Ag2NaBr3 (I4/mmm) by r2SCAN+rVV10 -> electron density of states mass 0.25 m_e, effective density of conduction states at 300 K 3.2e+18 per cm³, distance to the next conduction band 1.55 eV, hole mass 0.65 m_e, hole density of states mass 4.2 m_e, effective density of valence states at 300 K 2.1e+20 per cm³
Au2SrF8 (I422) by DFT-r2SCAN -> electron density of states mass 5.8 m_e, effective density of conduction states at 300 K 3.5e+20 per cm³, distance to the next conduction band 0.12 eV, hole mass 4.1 m_e, hole density of states mass 6.6 m_e, effective density of valence states at 300 K 4.3e+20 per cm³
ZnSO4·4H2O (P21/c) by r2SCAN+rVV10 -> electron density of states mass 0.49 m_e, effective density of conduction states at 300 K 8.6e+18 per cm³, distance to the next conduction band 0.78 eV, hole mass 16 m_e, hole density of states mass 13 m_e, effective density of valence states at 300 K 1.2e+21 per cm³
Li4PmTb3Te8 (R-3m) by r2SCAN+rVV10 -> electron density of states mass 0.94 m_e, effective density of conduction states at 300 K 2.3e+19 per cm³, distance to the next conduction band 0.00 eV, hole mass 0.55 m_e, hole density of states mass 1.3 m_e, effective density of valence states at 300 K 3.8e+19 per cm³
C18H16CdN14O2 (P-1) by r2SCAN+rVV10 -> electron density of states mass 7.6 m_e, effective density of conduction states at 300 K 5.2e+20 per cm³, distance to the next conduction band 0.12 eV, hole mass 4.4 m_e, hole density of states mass 4.5 m_e, effective density of valence states at 300 K 2.4e+20 per cm³
Ca2SrN2 (P-3m1) by DFT-r2SCAN -> electron density of states mass 0.36 m_e, effective density of conduction states at 300 K 5.5e+18 per cm³, distance to the next conduction band 1.50 eV, hole mass 1.7 m_e, hole density of states mass 4.0 m_e, effective density of valence states at 300 K 2e+20 per cm³
Na2SiO2(OH)2·4H2O (P-1) by r2SCAN+rVV10 -> electron density of states mass 0.52 m_e, effective density of conduction states at 300 K 9.4e+18 per cm³, distance to the next conduction band 2.30 eV, hole mass 27 m_e, hole density of states mass 19 m_e, effective density of valence states at 300 K 2e+21 per cm³
YHo2Rb3S6 (C2/m) by r2SCAN+rVV10 -> electron density of states mass 1.3 m_e, effective density of conduction states at 300 K 3.9e+19 per cm³, distance to the next conduction band 0.49 eV, hole mass 0.91 m_e, hole density of states mass 1.8 m_e, effective density of valence states at 300 K 5.9e+19 per cm³
Fe2CdTlCl8 (P1) by r2SCAN+U+rVV10 -> electron density of states mass 10 m_e, effective density of conduction states at 300 K 8.2e+20 per cm³, distance to the next conduction band of its spin 0.04 eV, distance to the conduction bottom of the other spin 1.97 eV, hole mass 16 m_e, hole density of states mass 7.3 m_e
NaHoCr2O8 (I-4m2) by DFT-r2SCAN -> electron density of states mass 1.2 m_e, effective density of conduction states at 300 K 3.3e+19 per cm³, distance to the next conduction band 0.38 eV, hole mass 5.0 m_e, hole density of states mass 6.4 m_e, effective density of valence states at 300 K 4e+20 per cm³
In7Se10 (R32) by r2SCAN+rVV10 -> electron density of states mass 0.21 m_e, effective density of conduction states at 300 K 2.4e+18 per cm³, distance to the next conduction band 0.80 eV, hole mass 4.3 m_e, hole density of states mass 6.9 m_e, effective density of valence states at 300 K 4.5e+20 per cm³
Ta3SbP6O24 (R3) by DFT-r2SCAN -> electron density of states mass 4.9 m_e, effective density of conduction states at 300 K 2.7e+20 per cm³, distance to the next conduction band 0.00 eV, hole mass 12 m_e, hole density of states mass 12 m_e, effective density of valence states at 300 K 9.9e+20 per cm³
ZnBiAgF6 (P-31c) by DFT-r2SCAN -> electron density of states mass 1.1 m_e, effective density of conduction states at 300 K 2.8e+19 per cm³, distance to the next conduction band 0.34 eV, hole mass 15 m_e, hole density of states mass 28 m_e, effective density of valence states at 300 K 3.7e+21 per cm³
Al2ZnSeS3 (P1) by DFT-r2SCAN -> electron density of states mass 0.44 m_e, effective density of conduction states at 300 K 7.2e+18 per cm³, distance to the next conduction band 0.07 eV, hole mass 1.5 m_e, hole density of states mass 2.4 m_e, effective density of valence states at 300 K 9.1e+19 per cm³
Al2AgTe3I (Cm) by r2SCAN+rVV10 -> electron density of states mass 1.2 m_e, effective density of conduction states at 300 K 3.3e+19 per cm³, distance to the next conduction band 0.18 eV, hole mass 0.68 m_e, hole density of states mass 1.5 m_e, effective density of valence states at 300 K 4.5e+19 per cm³
hexagonal praseodymium(III) oxide by DFT-r2SCAN -> electron density of states mass 1.3 m_e, effective density of conduction states at 300 K 3.6e+19 per cm³, distance to the next conduction band 1.46 eV, hole mass 2.1 m_e, hole density of states mass 2.8 m_e, effective density of valence states at 300 K 1.2e+20 per cm³
TiNiLi4O6 (C2) by r2SCAN+U -> electron density of states mass 6.8 m_e, effective density of conduction states at 300 K 4.4e+20 per cm³, distance to the next conduction band 0.13 eV, hole mass 2.5 m_e, hole density of states mass 3.3 m_e, effective density of valence states at 300 K 1.5e+20 per cm³
AgSr2Cl6 (P21/c) by r2SCAN+rVV10 -> electron density of states mass 5.4 m_e, effective density of conduction states at 300 K 3.2e+20 per cm³, distance to the next conduction band of its spin 0.00 eV, distance to the conduction bottom of the other spin 4.48 eV, hole mass 5.5 m_e, hole density of states mass 7.0 m_e
C3H5N5O3Zn (Cc) by r2SCAN+rVV10 -> electron density of states mass 2.3 m_e, effective density of conduction states at 300 K 8.8e+19 per cm³, distance to the next conduction band 0.06 eV, hole mass 11 m_e, hole density of states mass 20 m_e, effective density of valence states at 300 K 2.2e+21 per cm³
Ac2TbTl3Te6 (C2/m) by r2SCAN+rVV10 -> electron density of states mass 1.8 m_e, effective density of conduction states at 300 K 5.9e+19 per cm³, distance to the next conduction band 0.17 eV, hole mass 0.28 m_e, hole density of states mass 0.26 m_e, effective density of valence states at 300 K 3.4e+18 per cm³
IBrCl2 (P-1) by r2SCAN+rVV10 -> electron density of states mass 1.8 m_e, effective density of conduction states at 300 K 6.3e+19 per cm³, distance to the next conduction band 0.21 eV, hole mass 2.1 m_e, hole density of states mass 2.8 m_e, effective density of valence states at 300 K 1.2e+20 per cm³
C2H6N8O3 (P-1) by r2SCAN+rVV10 -> electron density of states mass 6.5 m_e, effective density of conduction states at 300 K 4.1e+20 per cm³, distance to the next conduction band 0.09 eV, hole mass 4.9 m_e, hole density of states mass 6.5 m_e, effective density of valence states at 300 K 4.2e+20 per cm³
Sr2TeS (P63/mmc) by r2SCAN+rVV10 -> electron density of states mass 1.1 m_e, effective density of conduction states at 300 K 3e+19 per cm³, distance to the next conduction band 0.43 eV, hole mass 0.81 m_e, hole density of states mass 1.3 m_e, effective density of valence states at 300 K 3.6e+19 per cm³
NpY3Cs4Te8 (R-3m) by r2SCAN+rVV10 -> electron density of states mass 0.59 m_e, effective density of conduction states at 300 K 1.1e+19 per cm³, distance to the next conduction band of its spin 0.00 eV, distance to the conduction bottom of the other spin 0.09 eV, hole mass 0.92 m_e, hole density of states mass 0.63 m_e